Computed values

Task: estimate the PBEsol result for vanadium at a substitutional site in diamond (C) (defect charge -1, spin magnetic moment 2 μB) (remark: from a small supercell, whose images affect the defect strongly).
Answer: V–C distance to the 4 nearest C neighbors 1.81 Å and stretching force constant between vanadium and each of its 4 nearest carbon atoms 28.3 eV/Å²